Calculated properties

Sr₂IrO₄ (P6̄2m, no. 189) by r²SCAN (remark: the magnetic order is undecided) -> net moment 0.05 μB/atom; vs experiment: Sr2IrO4 (I41/acd): saturation moment per atom = 0.0071 μB (polycrystal, 5 K, weak ferromagnet, moment at 70 kOe, vibrating sample magnetometer)
SmScO₃ (121) surface (Pnma, no. 62) by r²SCAN (remark: 4f levels left out) -> ionization energy 6.36 eV
KB4N4 (R3m) by r2SCAN+rVV10, for the best-conducting or the mean polarisation -> photon energy at which transitions between bands give an ε2 of 1 for the best-conducting or the mean polarisation 5.27 eV, energy of the lowest plasmon for the best-conducting or the mean polarisation 1.78 eV
Sc2RuB2 (Cmmm) by r²SCAN -> density 5.55 g/cm³, energy above competing phases 65 meV/atom, cohesive energy 6.05 eV/atom, states at Fermi level 0.33 per eV per atom
Ge₈Se₇S (001) surface (P1̄, no. 2) by r2SCAN+rVV10 -> surface energy 0.25 J/m2
AgAuInSb (P3m1) by r²SCAN -> shear modulus 21 GPa, Young's modulus 58 GPa
Bi₃Rh₃O₁₁ (Pn3̄, no. 201) by r²SCAN -> density 9.12 g/cm³, energy above competing phases -14 meV/atom, cohesive energy 4.29 eV/atom, states at Fermi level 0.18 per eV per atom
Na₃Au₅S₄ (100) surface (Ccc2, no. 37) by r²SCAN -> ionization energy 4.49 eV
CuAu₃Ga₃AlTe₈ (P4̄, no. 81), temperature: 600, bands: hse06, carriers: holes, doping: 19 by phonons at Γ and the response to a field (r2SCAN+rVV10) -> static permittivity, as AMSET was given it 16.2, polar phonon's effective energy 14 meV
NaCaN (Pnma, no. 62) by HSE06 -> calculated least direct gap 1.95 eV
MnRhO₄ (P2₁/c, no. 14) by r2SCAN+U, with independent particles -> film's extinction coefficient k at 365 nm 1.40, film's refractive index n at 365 nm 2.89
Y3MgN (Pm-3m), (210) surface by r²SCAN -> work function 2.88 eV
PbSn2As2 (R-3m) by vdW-DF3-opt2 -> energy of formation -0.09 eV/atom
Zn3Al (R-3m) by r²SCAN -> spin polarisation of the current, negative for the minority spin 0.00 %, lowest plasma frequency of any direction 7.52 eV, highest plasma frequency of any direction 8.06 eV, resistivity times mean free path 10.4 10⁻¹⁶ Ω m², resistivity times mean free path, along the best axis 10.2 10⁻¹⁶ Ω m², resistivity times mean free path, along the worst axis 10.4 10⁻¹⁶ Ω m²
Y₂Rh (Fm3̄m, no. 225) by r²SCAN -> volume 26.1 Å³/atom
K₂NiO₃ (Cmcm, no. 63) by r2SCAN+U -> density 2.90 g/cm³, energy above competing phases 108 meV/atom
HfPo₂Te₃ (Cmcm, no. 63) by rev-vdW-DF2 -> density 7.76 g/cm³, states at Fermi level 0.10 per eV per atom
chalcopyrite CdSnP₂ by HSE06 -> net moment 0.00 μB/atom
In₄Bi₃ (611) surface (I4̄3d, no. 220) by r²SCAN -> surface energy 0.34 J/m2
WOF4 (I4/m) by BSE on r2SCAN -> linear dichroism of the O K edge 6.27 Mb, depth of the O K edge's first peak under the conduction band by the Bethe-Salpeter equation 4.7 eV
Bi₂Nb₈O₇ (001) surface (I4/mmm, no. 139) by r²SCAN -> work function 4.73 eV
LiNiAsO₄ (P4₁22, no. 91) by r2SCAN+U -> shear modulus 80 GPa, Young's modulus 201 GPa
orthorhombic ReO₂ by r2SCAN+rVV10 -> bulk modulus 300 GPa
Ga₂AlO₄ (403̄) surface (C2/m, no. 12) by r²SCAN -> surface energy 1.18 J/m2